When the reaction SiHCl3(g) → SiHCl2* + Cl* (dissociative adsorption; SiHCl2 goes to the Ge atom and Cl to the Si atom) at the two atoms of one dimer (bare Si and bare Ge) on otherwise H-terminated Si₀.₇₅Ge₀.₂₅(001)-(2×1), coherently strained to Si (−1.0% strain) (periodic surface cell, 2.36 nm²) is calculated with HSE06-D3(BJ)//r2SCAN+rVV10 (remark: r2SCAN+rVV10 missed its lab check on barriers; one random arrangement of the alloy), the surface reaction barrier from the adsorbed reactant, E_act is 0.23 eV, the ETS relative to separated reactants is -0.31 eV, the reverse reaction barrier is 2.08 eV and the max(Ej − Ei) over all states i and later states j of the reaction path is 0.23 eV.
We ran PBEsol + transition-state theory with r2SCAN vibrations on the Al vacancy on Al/Cu-terminated D513 Cu2Al3(11-20) (unreconstructed) (remark: the same calculation in r2SCAN missed its lab check on pure metals' adatoms; this ideal face wouldn't be stable in equilibrium) and found that its log10 D_defect (cm²/s) at 300 °C, ⊥ [001] is -8.2, its log10(δD_s / cm³ s⁻¹) at 100 °C across [001], stoichiometric crystal is -33.0, its log10(δD_s / cm³ s⁻¹) at 300 °C across [001], stoichiometric crystal is -24.7 and its log10(δD_s / cm³ s⁻¹) at 400 °C across [001], stoichiometric crystal is -22.4.
We ran RPBE on solute nitrogen at the asymmetric (10 -6 -4 1)/(8 -6 -2 -9) interface between two hcp ruthenium grains misoriented by 70° (lowest-energy solute arrangement identified, 3.97 per nm²) (remark: not checked against measurements; the solute changed the boundary's structure; a lower structure may exist) and found that its mean E_seg per solute from the lowest-energy site in bulk Ru, negative if bound is -1.85 eV.
When the gas-phase formation of Nb(SiH₃)I₄ and HI from NbI₅ and SiH₄ by silylation is calculated with PW6B95-D3(BJ)//ωB97X-D3(BJ) (remark: not checked against measurements; the saddle lies below the separated products), the 298 K activation enthalpy for the singlet channel measured from the separated-reactant asymptote is 81.1 kJ mol⁻¹.
When the V_O–Si_Ga pair in monoclinic IGZO (InGaZnO₄) (P2/m, monoclinic) (ordered cation sublattice, most stable configuration taken separately for each charge state) is calculated with DFT-HSE06 (remark: the pair may not be bound; an unsure charge correction; not checked against measurements), the relaxation volume ΔV_rel of the +3 charge state, Fermi energy at the valence band edge is 9.0 Å³ and the charge-state +3 relaxation volume, Fermi level pinned to the conduction band edge is 20.1 Å³.
We ran PBE0-D4//rev-vdW-DF2 on gaseous HfC8H24N4 in the saturated vapor over solid Hf2(NMe2)8 (molecular crystal, sp. gr. C2/c, Z(primitive) = 2) (remark: the same calculation in rev-vdW-DF2 missed its lab check on differences between like compounds; melting and decomposition are ignored; this method overstates metal-organics' vapor pressures, on average over tenfold; a very soft mode may overstate the entropy and pressure) and found that its mole fraction x at the 1 Torr vapor-pressure temperature is 1.
When the removal of one surface atom as AlF3(g) on structurally rearranged fluorine-bearing amorphous Al₂O₃ with 2.7 oxygen atoms per square nanometer each replaced by 2 F (1.11 nm^2 surface supercell) is calculated with RPBE//r2SCAN+rVV10 (remark: not checked against measurements; an upper bound; one patch of a glass that a learned potential made), the removal energy of the most easily removed site found, with surface species providing any ligands is 1.50 eV.
When a free-standing (101) slab of tetragonal (P42/nmc) HfO₂ with 5 cation layers (3 adsorbed HCl per face per 45 Å² surface unit cell, indices based on a 3.6 × 3.6 × 5.2 Å unit cell) is calculated with one-shot HSE06 on r2SCAN+rVV10 orbitals and geometries (remark: not checked against measurements; it may have no barrier to the lower form; some molecules are loosely bound and turn easily; sensitive to the arrangement of H; only metastable; the k-mesh can miss a band edge), the electron affinity (EA) based on the bulk conduction band edge, averaged over the top and bottom surfaces is 2.88 eV.
When one Hf atom on free-standing pristine monolayer 1H-WS2 is calculated with HSE06+rVV10 on r2SCAN+rVV10 geometries (remark: not checked against measurements; a trap on the path costs more to leave; assumes that the spin changes freely), the activation energy for penetration of the sheet from the site where it lands is 3.09 eV.
When gaseous SiMe2(nPr) (name: dimethyl(propyl)silicon) is calculated with ωB97M-V//ωB97X-D3(BJ), the ΔE_relax (cation, neutral geometry → cation geometry) is -1.08 eV and the energy change on structural relaxation of the anion after vertical electron attachment is -0.65 eV.
We ran r2SCAN+rVV10 on SiMe3(NEt2) adsorbed on W(110), with half a layer of O in threefold hollows (2×1) (molecularly adsorbed at 0.88 per nm²) and found that its shortest interfacial H-W bond, adsorbate H to substrate W is 2.29 angstrom, its maximum change in C–H bond length upon adsorption is 0.061 angstrom, its maximum change in C–N bond length upon adsorption is -0.037 angstrom and its maximum change in Si–N bond length upon adsorption is 0.029 angstrom.
We ran r2SCAN+rVV10 on an m-Hf₀.₅Zr₀.₅O₂ (001) slab in vacuum (P21/c, 3 cation layers) (alternating Hf/Zr atomic layers, clean surfaces) (remark: not checked against measurements; it may have no barrier to the lower form; only metastable) and found that its interlayer separation Δz between cation planes 1 and 2 (plane 1 on the higher-vacuum-level side) is 2.648 angstrom and its interlayer separation Δz between cation planes 2 and 3 (plane 1 on the higher-vacuum-level side) is 2.625 angstrom.